formula, space group, case, theory, remark, substitutional energy [eV]
alpha-Si3N4, P31c, "B substituting for Si (site 2 of 2), 1 in 12", DFT (LDA), -, 2.71
6R-calcium disilicide, -, "aluminum on the silicon site (site 1 of 2), 1 in 16", WC, doubtful: it includes the strain energy of another functional's geometry, 0.40